PBEsol predicts that InScYN3 (Imm2) ((001) in-plane biaxial strain of -0.5%) has a V/N of 12.6 Å^3/atom. HSE06 predicts that ZnAg2SiS2Se2 (Fmm2) (remark: without LO-TO splitting) has a highest Γ-point phonon frequency of 478 cm-1.